Formula; Symmetry; System; Method; Remark; Result
ordered Zn₀.₇₅Cd₀.₂₅Te; P-43m; -; DFT (LDA); doubtful; static dielectric constant 12
NiAgCu₂; P2₁/m; (010) surface, film 6.6 angstroms in thickness; DFT (PBEsol); -; work function 4.5 eV